{"compound": "monoclinic magnesium cadmium hafnium oxide (Mg₃Cd₃HfO₈)", "space_group": "No. 12", "method": "r2SCAN meta-GGA", "frequency of the highest optical mode at Γ in the computed cell [cm⁻¹]": 632.7, "mixing energy relative to Mg₆HfO₈ and Cd₆HfO₈ in the Fm3̄m structure [meV per atom]": 71.12}
{"compound": "rhombohedral Ge₃O₈Sn", "space_group": "No. 148", "method": "DFT (PBEsol)", "frequency of the highest optical mode at Γ in the computed cell [cm⁻¹]": 721.1}
{"compound": "orthorhombic Mg₂OS", "space_group": "No. 65", "method": "r2SCAN meta-GGA", "frequency of the highest optical mode at Γ in the computed cell [cm⁻¹]": 549.1, "mixing energy relative to MgS and MgO in the P42/mnm structure [meV per atom]": 73.84}
{"compound": "orthorhombic AlCGaO", "space_group": "No. 25", "method": "DFT (PBEsol)", "frequency of the highest optical mode at Γ in the computed cell [cm⁻¹]": 798.6, "mixing energy relative to Al₂CO and Ga₂CO in the P4̄m2 structure [meV per atom]": -10.74}
{"compound": "monoclinic magnesium cadmium zinc oxide (MgCd₄ZnO₆)", "space_group": "No. 6", "method": "HSE06 hybrid DFT", "frequency of the highest optical mode at Γ in the computed cell [cm⁻¹]": 623.1, "mixing energy relative to Mg₅ZnO₆ and Cd₅ZnO₆ in the P4̄m2 structure [meV per atom]": 8.300}
{"compound": "monoclinic Cu₂SSe₃SnZn", "space_group": "No. 8", "method": "MACE-MPA-0 (machine-learned potential)", "frequency of the highest optical mode at Γ in the computed cell [cm⁻¹]": 272.5, "mixing energy relative to Cu₂ZnSnS₄ and Cu₂ZnSnSe₄ in the P4̄2m structure [meV per atom]": 2.102}
{"compound": "cubic Pt-Au-Al compound Pt₃AuAl₈", "space_group": "No. 221", "method": "EAM (force field)", "frequency of the highest optical mode at Γ in the computed cell [cm⁻¹]": 276.9, "mixing energy relative to AuAl₂ and PtAl₂ in the Fm3̄m structure [meV per atom]": 44.45}
{"compound": "Ga3Bi3TeSe5", "space_group": "Cm", "method": "r2SCAN meta-GGA", "frequency of the highest optical mode at Γ in the computed cell [cm⁻¹]": 144.0, "mixing energy relative to GaBiTe₂ and GaBiSe₂ in the R3̄m structure [meV per atom]": 5.864}
{"compound": "orthorhombic Al₄CO₂S₂", "space_group": "No. 36", "method": "MACE-MPA-0+D3(BJ) (machine-learned potential)", "frequency of the highest optical mode at Γ in the computed cell [cm⁻¹]": 812.1}
{"compound": "BaMnSO", "space_group": "P21/m", "system": "on the lattice of BaCoSO", "method": "DFT (PBEsol)", "frequency of the highest optical mode at Γ in the computed cell [cm⁻¹]": 641.2}
{"compound": "La2ScRhZn2", "space_group": "I4/mmm", "method": "PET-MAD-S 1.6 (machine-learned potential)", "frequency of the highest optical mode at Γ in the computed cell [cm⁻¹]": 178.7}
{"compound": "monoclinic Ag-Ni-In compound Ag₃NiIn₂", "space_group": "No. 6", "method": "r2SCAN meta-GGA", "frequency of the highest optical mode at Γ in the computed cell [cm⁻¹]": 183.5}
{"compound": "monoclinic Ga₅P₄Sb", "space_group": "No. 8", "method": "DFT (PBEsol)", "frequency of the highest optical mode at Γ in the computed cell [cm⁻¹]": 371.9}
{"compound": "hexagonal Ca-Au-Al compound CaAu₃Al₂", "space_group": "No. 191", "method": "HSE06 hybrid DFT", "frequency of the highest optical mode at Γ in the computed cell [cm⁻¹]": 336.7}
{"compound": "orthorhombic Ge₂LaMn₂N", "space_group": "No. 65", "system": "under biaxial strain of +2% in the (001) plane", "method": "PET-OMat-S (machine-learned potential)", "frequency of the highest optical mode at Γ in the computed cell [cm⁻¹]": 403.8, "total energy per atom referenced to zero strain [meV per atom]": 6.500, "average of the two in-plane principal stresses (tension taken as positive) [GPa]": 3.338}
{"compound": "monoclinic calcium magnesium indium oxide (CaMgIn₄O₈)", "space_group": "No. 6", "method": "r2SCAN meta-GGA", "frequency of the highest optical mode at Γ in the computed cell [cm⁻¹]": 666.6}
{"compound": "triclinic Cd₄Hg₂S₄SeTe", "space_group": "No. 1", "method": "HSE06 hybrid DFT", "frequency of the highest optical mode at Γ in the computed cell [cm⁻¹]": 281.1, "mixing energy relative to Cd₂HgS₂Te and Cd₂HgS₂Se in the Cm structure [meV per atom]": 2.325}
{"compound": "Ti2Pd", "space_group": "Fmmm", "method": "PET-OMat-S (machine-learned potential)", "frequency of the highest optical mode at Γ in the computed cell [cm⁻¹]": 309.8}
{"compound": "hexagonal Cl₅IRb₆", "space_group": "No. 189", "method": "r2SCAN meta-GGA", "frequency of the highest optical mode at Γ in the computed cell [cm⁻¹]": 134.9, "mixing energy relative to RbI and RbCl in the P63/mmc structure [meV per atom]": 14.96}
{"compound": "monoclinic AuClIK", "space_group": "No. 8", "method": "r2SCAN meta-GGA", "frequency of the highest optical mode at Γ in the computed cell [cm⁻¹]": 308.4, "mixing energy relative to KAuCl₂ and KAuI₂ in the R3̄m structure [meV per atom]": 3.348}
{"compound": "triclinic As₂Br₂Hg₃", "space_group": "No. 2", "method": "HSE06+D3", "frequency of the highest optical mode at Γ in the computed cell [cm⁻¹]": 250.6}
{"compound": "MgSeS", "space_group": "Cm", "method": "DFT (PBEsol)", "remark": "doubtful: it relaxed to a cell whose proportions differ from the given one's by over 8%", "frequency of the highest optical mode at Γ in the computed cell [cm⁻¹]": 391.9, "mixing energy relative to MgSe₂ and MgS₂ in the R3̄m structure [meV per atom]": 18.35}
{"compound": "triclinic P₂Sb₂SiSnZn₂", "space_group": "No. 1", "method": "HSE06 hybrid DFT", "frequency of the highest optical mode at Γ in the computed cell [cm⁻¹]": 449.3, "mixing energy relative to Zn₂SnSiP₄ and Zn₂SnSiSb₄ in the I4̄ structure [meV per atom]": 32.62}
{"compound": "alpha-AgGaO2", "space_group": "R-3m", "method": "r²SCAN+D3(BJ)", "frequency of the highest optical mode at Γ in the computed cell [cm⁻¹]": 679.9}